First-principles data

| formula | system | method | remark | activation energy with respect to the adsorbed reactant [eV] | energy of the transition state above the separated reactants [eV] | reverse barrier from the adsorbed products [eV] | overall reaction barrier, maximum energy rise from any state to a subsequent state, including product desorption [eV] |
|---|---|---|---|---|---|---|---|
| α-cristobalite SiO2(101) with 4.9 single silanols per nm² | reaction O-Co(iPr-amd)* + H2S → O-Co(SH)* + HiPr-amd (co-reactant's ligand exchange; following O-H* + Co(iPr-amd)2 → O-Co(iPr-amd)* + HiPr-amd; the grafted Co is bonded to one O and one OH of the surface; iPr-amd = N,N'-diisopropylacetamidinato), 1.63 nm² cell | rev-vdW-DF2//r²SCAN+rVV10 | r2SCAN+rVV10 missed its lab check on barriers; the reference surface isn't in its lowest form; the reference surface relaxed to a lower form | 0.11 | -0.35 | 0.60 | 1.18 |